## Si: silicon with 3 Si removed, in charge state −2, structure 710c4a
PBEsol results
energy difference ΔE with respect to the starting configuration: -1.70 eV